First-principles data

## monoclinic HfO2, nearest-neighbor Nb_Hf–Sc_Hf pair
PBE0 results
binding energy Eb (Nb_Hf (q = +1) + Sc_Hf (q = 0) → (Nb_Hf–Sc_Hf) (q = +1), > 0 is attractive): 0.10 eV
binding energy Eb (Nb_Hf (q = +1) + Sc_Hf (q = -1) → (Nb_Hf–Sc_Hf) (q = 0), > 0 is attractive): 0.30 eV
binding energy Eb (Nb_Hf (q = 0) + Sc_Hf (q = -1) → (Nb_Hf–Sc_Hf) (q = -1), > 0 is attractive): 0.05 eV
binding energy Eb (Nb_Hf (q = -1) + Sc_Hf (q = -1) → (Nb_Hf–Sc_Hf) (q = -2), > 0 is attractive): -0.17 eV